DFT results

[CCSD(T)//PBE0-D3(BJ)] the gas-phase reaction SeMe(NEt2) → SeMe + NEt2 (remark: not checked against measurements): bond dissociation enthalpy at 298 K = 203.0 kJ mol⁻¹
[ωB97M(2)//PBE0-D3(BJ)] gas-phase reaction Fe(hfac)3 → Fe(hfac)2 + hfac, hfac: hexafluoroacetylacetonato (remark: not checked against measurements; a ground state's spin is unsure): bond dissociation enthalpy at 298 K = 221.0 kJ mol⁻¹
[ωB97M-V//PBE0-D3(BJ)] gas-phase reaction Zn(iPr-fmd)2 → Zn(iPr-fmd) + iPr-fmd, iPr-fmd: N,N'-diisopropylformamidinato (remark: not checked against measurements): bond dissociation enthalpy at 298 K = 371.1 kJ mol⁻¹, Gibbs energy change on reaction at 298 K and 1 bar = 306 kJ mol⁻¹, Gibbs energy change on reaction at 500 K and 1 bar = 259 kJ mol⁻¹, Gibbs energy change on reaction at 700 K and 1 bar = 212 kJ mol⁻¹
[ωB97M(2)//PBE0-D3(BJ)] gas-phase reaction Cr(dmp)3 → Cr(dmp)2 + dmp, dmp: 3-dimethylaminopropyl (remark: not checked against measurements): bond dissociation enthalpy at 298 K = 172.2 kJ mol⁻¹
[CCSD(T)//PBE0-D3(BJ)] gas-phase reaction BH2(NMe2) → BH(NMe2) + H (remark: not checked against measurements): bond dissociation enthalpy at 298 K = 444.2 kJ mol⁻¹
[r2SCAN-D4//PBE0-D3(BJ)] the gas-phase reaction V(iPr)Cl3 → VCl3 + iPr: bond dissociation enthalpy at 298 K = 172.0 kJ mol⁻¹
[PBE0-D3(BJ)] gas-phase reaction Cu(hfac)(vtms) → Cu(vtms) + hfac, hfac: hexafluoroacetylacetonato, vtms: vinyltrimethylsilane (remark: not checked against measurements): bond dissociation enthalpy at 298 K = 487.8 kJ mol⁻¹, reaction entropy at a temperature of 298 K and a pressure of 1 bar = 231 J/(mol K)
[r2SCAN-D4//PBE0-D3(BJ)] the gas-phase reaction Mo(PF3)4 → Mo(PF3)3 + PF3 (remark: this method missed its lab check): bond dissociation enthalpy at 298 K = 150.9 kJ mol⁻¹
[r2SCAN-D4//PBE0-D3(BJ)] gas-phase reaction Zn(NH2)2 → Zn(NH2) + NH2 (remark: not checked against measurements): bond dissociation enthalpy at 298 K = 338.0 kJ mol⁻¹
[r2SCAN-D4//PBE0-D3(BJ)] gas-phase reaction TaCl5(PMe3) → TaCl5 + PMe3 (remark: not checked against measurements): bond dissociation enthalpy at 298 K = 128.0 kJ mol⁻¹
[ωB97M(2)//PBE0-D3(BJ)] the gas-phase reaction GeH3Br → GeH2Br + H: bond dissociation enthalpy at 298 K = 347.5 kJ mol⁻¹
[PBE0-D3(BJ)] gas-phase reaction Ti(MeCp)(OH)3 → Ti(MeCp)(OH)2 + OH (remark: not checked against measurements): bond dissociation enthalpy at 298 K = 381.0 kJ mol⁻¹, reaction entropy at a temperature of 298 K and a pressure of 1 bar = 155 J/(mol K)
[CCSD(T)//PBE0-D3(BJ)] the gas-phase reaction PtMe2(tmeda) → PtMe2 + tmeda, tmeda: tetramethylethylenediamine (remark: not checked against measurements): bond dissociation enthalpy at 298 K = 226.6 kJ mol⁻¹
[r2SCAN-D4//PBE0-D3(BJ)] gas-phase reaction Cr(CO)5(PH3) → Cr(CO)5 + PH3 (remark: this method missed its lab check): bond dissociation enthalpy at 298 K = 149.9 kJ mol⁻¹
[r2SCAN-D4//PBE0-D3(BJ)] gas-phase reaction Rh(thd)3 → Rh(thd)2 + thd, thd: 2,2,6,6-tetramethyl-3,5-heptanedionato (remark: not checked against measurements): bond dissociation enthalpy at 298 K = 326.5 kJ mol⁻¹
[CCSD(T)//PBE0-D3(BJ)] gas-phase reaction CH2 → CH + H: bond dissociation enthalpy at 298 K = 417.8 kJ mol⁻¹
[CCSD(T)//PBE0-D3(BJ)] gas-phase reaction TiCl3(OEt) → TiCl3 + OEt (remark: not checked against measurements): bond dissociation enthalpy at 298 K = 412.4 kJ mol⁻¹
[ωB97M-V//PBE0-D3(BJ)] the gas-phase reaction Si(OMe)3(OiPr) → Si(OMe)2(OiPr) + OMe (remark: not checked against measurements): bond dissociation enthalpy at 298 K = 521.2 kJ mol⁻¹, Gibbs energy change on reaction at 298 K and 1 bar = 466 kJ mol⁻¹, Gibbs energy change on reaction at 500 K and 1 bar = 427 kJ mol⁻¹, Gibbs energy change on reaction at 700 K and 1 bar = 389 kJ mol⁻¹
[PBE0-D3(BJ)] gas-phase reaction GeMe3(StBu) → GeMe3 + StBu (remark: not checked against measurements): bond dissociation enthalpy at 298 K = 322.6 kJ mol⁻¹, reaction entropy at a temperature of 298 K and a pressure of 1 bar = 182 J/(mol K)
[ωB97M-V//PBE0-D3(BJ)] the gas-phase reaction Zn(NMe2)2 → Zn(NMe2) + NMe2 (remark: not checked against measurements): bond dissociation enthalpy at 298 K = 289.2 kJ mol⁻¹, Gibbs energy change on reaction at 298 K and 1 bar = 233 kJ mol⁻¹, Gibbs energy change on reaction at 500 K and 1 bar = 191 kJ mol⁻¹, Gibbs energy change on reaction at 700 K and 1 bar = 150 kJ mol⁻¹
[ωB97M-V//PBE0-D3(BJ)] gas-phase reaction Ga(OiPr) → Ga + OiPr (remark: not checked against measurements): bond dissociation enthalpy at 298 K = 397.4 kJ mol⁻¹, Gibbs energy change on reaction at 298 K and 1 bar = 363 kJ mol⁻¹, Gibbs energy change on reaction at 500 K and 1 bar = 337 kJ mol⁻¹, Gibbs energy change on reaction at 700 K and 1 bar = 310 kJ mol⁻¹
[ωB97M-V//PBE0-D3(BJ)] the gas-phase reaction Ta(SiH3)F4 → TaF4 + SiH3 (remark: not checked against measurements): bond dissociation enthalpy at 298 K = 223.5 kJ mol⁻¹, Gibbs energy change on reaction at 298 K and 1 bar = 175 kJ mol⁻¹, Gibbs energy change on reaction at 500 K and 1 bar = 142 kJ mol⁻¹, Gibbs energy change on reaction at 700 K and 1 bar = 109 kJ mol⁻¹
[PBE0-D3(BJ)] the gas-phase reaction La(OAc)3 → La(OAc)2 + OAc (remark: not checked against measurements; the functionals disagree widely): bond dissociation enthalpy at 298 K = 555.8 kJ mol⁻¹, reaction entropy at a temperature of 298 K and a pressure of 1 bar = 171 J/(mol K)
[ωB97M(2)//PBE0-D3(BJ)] the gas-phase reaction RuCl2 → RuCl + Cl (remark: not checked against measurements; spin-orbit coupling is treated only roughly): bond dissociation enthalpy at 298 K = 397.9 kJ mol⁻¹
[CCSD(T)//PBE0-D3(BJ)] the gas-phase reaction HfEt(NMe2)3 → Hf(NMe2)3 + Et (remark: not checked against measurements): bond dissociation enthalpy at 298 K = 308.7 kJ mol⁻¹
[ωB97M-V//PBE0-D3(BJ)] the gas-phase reaction Cu(acac)(C2H4) → Cu(acac) + C2H4, acac: acetylacetonato (remark: this method missed its lab check): bond dissociation enthalpy at 298 K = 146.2 kJ mol⁻¹, Gibbs energy change on reaction at 298 K and 1 bar = 98 kJ mol⁻¹, Gibbs energy change on reaction at 500 K and 1 bar = 65 kJ mol⁻¹, Gibbs energy change on reaction at 700 K and 1 bar = 32 kJ mol⁻¹
[CCSD(T)//PBE0-D3(BJ)] the gas-phase reaction ZrF3(OH) → ZrF2(OH) + F (remark: not checked against measurements): bond dissociation enthalpy at 298 K = 648.9 kJ mol⁻¹
[ωB97M(2)//PBE0-D3(BJ)] gas-phase reaction Hf(NMe2)4 → Hf(NMe2)3 + NMe2 (remark: not checked against measurements): bond dissociation enthalpy at 298 K = 398.0 kJ mol⁻¹
[ωB97M(2)//PBE0-D3(BJ)] gas-phase reaction SiMe3(NHEt) → SiMe3 + NHEt (remark: not checked against measurements): bond dissociation enthalpy at 298 K = 430.8 kJ mol⁻¹
[PBE0-D3(BJ)] gas-phase reaction GaBr3(py) → GaBr3 + pyridine, py: pyridine (remark: this method missed its lab check): bond dissociation enthalpy at 298 K = 134.7 kJ mol⁻¹, reaction entropy at a temperature of 298 K and a pressure of 1 bar = 149 J/(mol K)
[ωB97M-V//PBE0-D3(BJ)] gas-phase reaction MgCl(NEtMe) → MgCl + NEtMe (remark: not checked against measurements): bond dissociation enthalpy at 298 K = 291.1 kJ mol⁻¹, Gibbs energy change on reaction at 298 K and 1 bar = 242 kJ mol⁻¹, Gibbs energy change on reaction at 500 K and 1 bar = 209 kJ mol⁻¹, Gibbs energy change on reaction at 700 K and 1 bar = 175 kJ mol⁻¹
[PBE0-D3(BJ)] gas-phase reaction ZrCl3Br → ZrCl2Br + Cl (remark: not checked against measurements): bond dissociation enthalpy at 298 K = 472.8 kJ mol⁻¹, reaction entropy at a temperature of 298 K and a pressure of 1 bar = 142 J/(mol K)